Simulation summary

Compound & Space group & Case & Functional & Result \\
\hline
V6MoRh & Cmmm & - & PET-MAD-S 1.6 (machine-learned potential) & frequency of the lowest Γ-point optical mode (negative values denote imaginary frequencies) 167.5 1/cm \\
MgSnO3 & P21/m, No. 11 & (001) plane strained biaxially by +3%, remaining dimensions unchanged & r²SCAN+D3(BJ) & strain energy 15.90 meV atom⁻¹; ⟨σ∥⟩ (tension positive) 5.889 GPa \\